DFT results

## Si dangling bond back-bonded to two O and one Ge near the SiO2/Ge(001) interface, at a depth of 1.1 Å in amorphous SiO2 from interface 2
HSE06 results
remark: one site in one model; one charge is only metastable; this method missed its lab check
E_CBM(Ge) − ε(+1/-1): -0.41 eV
ε(+1/-1) − E_VBM, a-SiO2: 4.80 eV
E_CBM(a-SiO2) − ε(+1/-1): 2.67 eV